Within HISS, a neutral missing palladium atom in cubic SnNiPdTi in F-43m (32-atom supercell) is found to have a density of states within about 0.4 eV of the Fermi level of 0.390 states/eV per atom.

Within HSE06, Sn substituting for As (9-fold site) in HfMoAs in P31m (1 in 9) is found to have a density of states within about 0.4 eV of the Fermi level of 0.371 states/eV per atom.

tetragonal AuAg₇Ti₄ in I4mm was studied in PBEsol, where its density of states within about 0.4 eV of the Fermi level equals 0.522 states/eV per atom.

A tellurium-on-iodine substitution (site 2 of 3) in triclinic La₆Ge₃I₅ in P-1 (on 1 of 10 sublattice sites) was studied in rev-vdW-DF2, where its density of states within about 0.4 eV of the Fermi level equals 0.263 states/eV per atom.

Within HSE12s, Nb4ZnAlC2 in P-6m2 is found to have a density of states within about 0.4 eV of the Fermi level of 0.367 states/eV per atom.

A tungsten-on-niobium substitution (next to 3 C and 3 N) in monoclinic Nb₂Zr₃CN₄ in Cm (on 1 of 6 sublattice sites) was studied in MS-B86bl, where its density of states within about 0.4 eV of the Fermi level equals 0.322 states/eV per atom.

Within HSE06, a neutral La vacancy in BaLa2Pt in R-3m (28-atom cell) is found to have a density of states within about 0.4 eV of the Fermi level of 1.074 states/eV per atom.

Within HSE06, a magnesium-on-calcium substitution (site 3 of 3) in trigonal Cu₄Ca₃Sr in P3m1 (on 1 of 12 sublattice sites) is found to have a density of states within about 0.4 eV of the Fermi level of 0.515 states/eV per atom.

A neutral Se interstitial in TaSn2S4Se2 in C2/m (27-atom cell) was studied in HISS, where its density of states within about 0.4 eV of the Fermi level equals 0.163 states/eV per atom.

A neutral missing zinc atom in rhombohedral ZnCu₂AgSc₄ in R-3m (32-atom supercell) was studied in HSE06, where its density of states within about 0.4 eV of the Fermi level equals 0.577 states/eV per atom.

A neutral missing calcium atom in hexagonal SnCa₃ in P6₃/m (24-atom supercell) was studied in PBEsol, where its density of states within about 0.4 eV of the Fermi level equals 0.435 states/eV per atom.

A neutral missing thorium atom in tetragonal Fe₂ThGe₂ in I4/mmm (25-atom supercell) was studied in SG4, where its density of states within about 0.4 eV of the Fermi level equals 0.969 states/eV per atom.